MACE-MPA-0 (machine-learned potential) predicts that Hf2ZrC3 in C2/m has a volume of 12.8 Å³/atom.